Calculated properties

r2SCAN+U gives BiMn2O6 (P-31m) a splitting between the top valence band and the next same-spin band of 0.16 eV.
DFT (r2SCAN) gives SrPb (Cmcm) a bulk modulus of 32 GPa.
DFT (r2SCAN) predicts that Ti2V4Au3C3 (C2/c) has a DOS(E_F) (with SOC) of 0.60 per eV per atom.
DFT (r2SCAN) gives Ca2Au3Zn4In (P-4m2) a L* (CIELAB colour) of 89, an a* value of -1, a CIELAB b* of 6 and a C* of 6.